{"formula": "bare W(110)", "case": "bis(cyclopentadienyl)dimethylhafnium adsorbed on a full inhibitor layer of acetylacetone (enol) (bound by Hacac → C5H7O2* + ½ H2; 2.7 per nm²), less one molecule per cell,, 1.48 nm² cell", "xc": "r2SCAN+rVV10", "shortest distance from the molecule's C to the surface's W [angstrom]": 2.21, "vertical distance of the precursor's Hf above the undisturbed layer's highest heavy atom [angstrom]": 1.0, "net Bader charge of the adsorbed molecule [e]": -1.11}